orthorhombic Si2Ti (Fddd), Ge randomly substituted for Si, Si-site fraction 18%, overall site fraction 11.9/100
functional: r2SCAN on PBEsol geometries
density of states at the Fermi level: 0.35 states/(eV atom)

gas-phase reaction AlBr3(PH3) → AlBr3 + PH3
functional: r2SCAN-D4//PBE0-D3(BJ)
remark: this method missed its lab check
bond dissociation enthalpy at 298 K: 78.2 kJ/mol